## dissociation of adsorbed CHCHCHCHCCH into adsorbed CHCCHCHCCH and H on W(110)
harmonic transition-state theory on rev-vdW-DF2 results
remark: this method missed its lab check on barriers
decadic logarithm of the forward rate coefficient in s⁻¹ at 200 °C: 8.9
decadic logarithm of the forward rate coefficient in s⁻¹ at 300 °C: 9.7
decadic logarithm of the forward rate coefficient in s⁻¹ at 400 °C: 10.2
common logarithm of the rate constant of the back reaction in s⁻¹ per site, at 300 °C and unit coverages: -0.8

## pristine cobalt (0001) substrate, surface Co atom (bonded to 9 Co, and to C of the adsorbate; 0.1 Å above the adsorbate-free surface's top heavy atom; one of 3 alike) beside reacted ZnMe2 (split into CH3Zn (on Co) and CH3 (on Co)), surface coverage 1.19 nm⁻²
RPBE ΔSCF on r2SCAN+rVV10 geometries results
remark: its lab check passed, but had no case like this; its calibration, in a metal, may not carry over; other products may be lower; about the mean of a spin-split line
Co 2p3/2 BE (vs. EF, one-point calibration to experiment): 778.17 eV

## threefold-coordinated N with a dangling bond (bonded to three Ga) near the HfO2/GaN(0001) interface, 1.2 Å into the GaN from interface 2, the N face, (000-1), of GaN against HfO2, total charge 0, reaction: N• + H2 → N-H + H
RPBE results
remark: one path at one site in one model; the released atom ends up bonded, not free; the products have a lower arrangement; not checked against measurements
energy of the final state with respect to the neutral dangling bond plus free H2: -0.59 eV

## gas-phase ligand exchange Ti(CH3)2CpCl + Al(CH3)3 → Ti(CH3)3Cp + Al(CH3)2Cl
transition-state theory with Eckart tunneling on ωB97M-V//ωB97X-D3(BJ) results
remark: not checked against measurements; overstated, as the saddle lies below the reactants
log₁₀[k∞(100 °C)/(cm³ molec⁻¹ s⁻¹)]: -12.8
log₁₀[k∞(200 °C)/(cm³ molec⁻¹ s⁻¹)]: -13.0
log₁₀[k∞(300 °C)/(cm³ molec⁻¹ s⁻¹)]: -13.4
log₁₀[k∞(400 °C)/(cm³ molec⁻¹ s⁻¹)]: -13.7

## reaction of the F⁻ anion with the silicon nitride model compound SiF3-NHSiH3 to break the Si–N bond under aqueous conditions, associative attack at 1 molar etchant, with 4 more water molecules included explicitly
ωB97M-V/SMD//B3LYP-D4 results
remark: this method missed its lab check; ωB97M-V's Si-N barriers are far below those from measured etch rates
Gibbs free energy of activation ΔG‡ at 25 °C for the greatest climb from the reactants or any previously reached minimum: 45.8 kJ mol⁻¹
common logarithm of the transition-state theory (TST) rate per bond per second in 1 molar etchant at 25 °C: 4.8

## Ge(111):H with one H per top Ge, etch step (*Ge)3Ge(CH3) + HF(g) → (*Ge)2GeF(CH3) + *GeH (HF breaking the Ge-Ge back bond), cell area 1.25 nm²
rev-vdW-DF2//r2SCAN+rVV10 results
remark: not checked against measurements
adsorption energy of the reactant in the initial state, negative when bound: -0.16 eV
ΔE from the separated reactants to the product: 0.59 eV

## rutile TiO2 (P42/mnm), Fe on Ti's site, net spin 3 μB at charge +1 and 4 μB at charge 0
DD-r2SCAN results
remark: one charge is never the lowest (negative U); the spin is unsure; depends on the cell's size; from an extrapolated curve; such values missed their lab check
reorganisation energy λ for q = +1, starting at the q = 0 equilibrium geometry: 0.98 eV
Huang–Rhys factor in charge state +1, starting from the geometry of charge state 0: 31

## otherwise hydrogen-terminated Si(110) surface, reaction SiHCl3(g) → SiCl3* + H* (dissociative adsorption) at two top atoms that face each other across a trough (bare Si and bare Si), surface supercell of 1.25 nm²
RPBE//r2SCAN+rVV10 results
remark: r2SCAN+rVV10 missed its lab check on barriers
Ea from the adsorbed state: 0.37 eV
transition-state energy relative to the separated reactants: 0.65 eV
reverse barrier: 2.16 eV
overall reaction barrier, maximum energy rise from any state to a subsequent state: 0.65 eV

## MFM capacitor at V = 0 (film: Pca21 Hf0.5Zr0.5O2 (001), both electrodes: TiN (111) with N termination), 8 cation planes thick, ordered alloy, rock-salt TiN strained to fit the film, abrupt single-domain model, polarization counted from cubic fluorite, with 1/2 O added and 1/2 H added for each outermost cation at its top interface
TASK on r2SCAN+rVV10 geometries results
remark: not checked against measurements; an electrode reconstructed; such voltages were far off in lab checks, mostly with the wrong sign
built-in potential difference at zero D field (electron SBH, top minus bottom): -0.38 V

## As dangling bond backed by one each of As, Ga and In, with O in the As position, near the interface of Al2O3 on As-terminated In0.5Ga0.5As(001), within In0.5Ga0.5As at 1.3 Å from interface 2, formed by Al2O3 and the lower In0.5Ga0.5As(001) surface terminated by arsenic
DFT (r2SCAN) results
remark: one site in one model; one charge is only metastable; the defect moves or rebonds away from this site; the same calculation in HSE06 missed its lab check
Et − Ev (+2/0), In0.5Ga0.5As: -0.81 eV
Et − Ev (0/-1), In0.5Ga0.5As: -0.06 eV
Et − Ev (-1/-2), In0.5Ga0.5As: 0.34 eV

## dissociation of Mo(NH2)(PF3)3* into Mo(PF3)3* and NH2* on Mo/N-terminated β-Mo2N(001)
rev-vdW-DF2 results
d(Mo–N) at the transition state for the bond being cleaved: 3.27 angstrom
abs(ν_imag) at the TS, rigid slab: 195 cm⁻¹
net Bader charge of the adsorbate at the transition state: -1.16 e
zero-point energy correction to the forward activation energy: -0.04 eV

## antiparallel bilayer of GaSe-type InS on SnSe2 sliding from AbC AccA to AbC BaaB stacking, sites labeled bottom to top, uppercase for anions and lowercase for cations, strained to the same lattice parameter
optB86b-vdW results
remark: not checked against measurements
unit cell length a: 3.849 angstrom
change in the vacuum-to-vacuum electric potential difference, top minus bottom: -49.2 mV
switchable 2D polarization (half the absolute change in out-of-plane dipole moment per unit area): 0.218 pC/m

## LaCl3(s) (P63/m), etch reaction LaCl3(s) + 2 PF3(g) → LaCl3(PF3)2(g)
rev-vdW-DF2//r2SCAN+rVV10 results
remark: only r2SCAN+rVV10 has a lab check's verdict
net reaction energy per atom removed: 2.55 eV

## wurtzite GaN (P63mc), Ca on Ga's site next to In on Ga's site, charge +1, spin 1, about Cs symmetry
DD-PBE0 on HSE06 geometries results
net unpaired spin on all calcium atoms combined: 0.08 electrons
net unpaired spin on all gallium atoms combined: -0.04 electrons
net unpaired spin on all indium atoms combined: 0.00 electrons
net unpaired spin on all nitrogen atoms combined: 1.96 electrons

## interstitial H in amorphous In-Ga oxide (In:Ga = 1:1), 180-atom sample no. 4
HSE06 (relaxed in HSE06) + transition-state theory with r2SCAN prefactors results
remark: a learned potential made the glass; the activation energy is too high, to judge by measurements
lg(D / cm² s⁻¹) at 100 °C for q = +1: -17.9
lg(D / cm² s⁻¹) at 200 °C for q = +1: -14.4

## nitrogen dangling bond with three Ga neighbours plus an added F atom, near the interface of an Al2O3 on GaN(0001) stack, at a depth of 1.3 Å in GaN, measured from interface 2 between its N face (000-1) and Al2O3
hybrid DFT (HSE06) results
remark: one site in one model; the site was built around H, so may be tight; a lower structure may be missing; not checked against measurements
binding energy with respect to atomic F (positive = exothermic binding), q = 0 → 0: 2.33 eV
energy gain upon attaching an isolated fluorine atom with the electron chemical potential at the VBM of GaN: 2.33 eV

## the reaction CH3C(O)2CHC(CH3)O* → CH3C(CH)O* + CH3C(O)O* on Pt(111)
rev-vdW-DF2 results
remark: this method missed its lab check
energy barrier for the surface reaction from the adsorbed initial state: 0.14 eV

## clean GaAs(110) slab, surface As atom (bonded to 2 Ga, and to O of the adsorbate; 1.3 Å above the adsorbate-free surface's top heavy atom) beside intact adsorbed O3, surface coverage 0.74 nm⁻²
r2SCAN+rVV10 results
remark: at best metastable, as a reacted form is lower; a bond of the surface opens
min. As-Ga bond distance: 2.48 angstrom
longest As–Ga bond length: 2.55 angstrom
d(As–O_ads): 1.90 angstrom

## (0001)-oriented β-Si3N4 with 6.0 NH2 and 6.0 NH surface species per nm², band of the rock of NH2 bonded to Si (mixed with the motion of the slab's own bonds; Si-N stretch of NH2 bonded to Si; the higher in wavenumber of 2 such; 5 modes per cell) at the reacting site before the step N-MoF5* + N2H4 → N-MoF4(NHNH2)* + HF (earlier: MoF6 binds at N-H and loses F as HF; one surface proton had also moved), simulation cell of 1.5 nm²
rev-vdW-DF2 results
remark: not checked against measurements
surface-normal component of the infrared intensity per cell: 27 km/mol

## one Hf atom on free-standing monolayer 1H-MoTe2 with O in place of one Te of the upper face, where it lands from below
r2SCAN+rVV10 results
remark: this method missed its lab check; the atom pulls one of the sheet's from its place
vertical displacement from the sheet midplane, upward positive: -3.57 angstrom

## parallel-stacked bilayer MoSi2N4 (AbBcBbA BcCaCcB), biaxially strained by +4%, stacking written from the bottom layer up, anion sites capitalized
HSE06-D3(BJ) on r2SCAN+rVV10 geometries results
remark: not checked against measurements
ΔV (top vacuum − bottom vacuum): 194.9 mV

## SiH3(NiPr2)(ads) on bare monoclinic-phase HfO2(001), molecularly adsorbed at 0.95 per nm²
RPBE-D3//r2SCAN+rVV10 results
remark: not checked against measurements; the surface is metastable, as it has a lower form; at best metastable, as a reacted form is lower in r2SCAN+rVV10; a bond of the surface opens
adsorbate binding energy Eb (more negative = stronger binding): -1.68 eV

## rutile GeO2, germanium vacancy, spin-polarized, total moment 2 μB at charge state -2 and 1 μB at charge state -3
hybrid DFT (HSE06) results
remark: such values missed their lab check
reorganisation energy λ for q = -2, starting at the q = -3 equilibrium geometry: 1.05 eV
Huang–Rhys factor in charge state -2, starting from the geometry of charge state -3: 22
effective vibrational energy ħΩ of the charge -2 state along the -2/-3 configuration coordinate: 40 meV
reorganisation energy λ for q = -3, starting at the q = -2 equilibrium geometry: 1.42 eV
Huang–Rhys factor in charge state -3, starting from the geometry of charge state -2: 27
effective vibrational energy ħΩ of the charge -3 state along the -2/-3 configuration coordinate: 46 meV

## the third transition state in the aqueous cleavage of the Si-N bond of SiF3-NHSiH3 (a cluster model of silicon nitride) by HF2⁻, 2 further explicit waters, etchant at 1 mol/L, associative path; at this point: Si-O forms and H transfer
B3LYP-D4/C-PCM results
Si-N bond distance (bond to the leaving group): 1.909 angstrom
imaginary frequency (absolute value): 79 cm⁻¹
bond-forming Si–O distance: 3.148 angstrom
angle of the bond being formed to the leaving-group bond: 87 degrees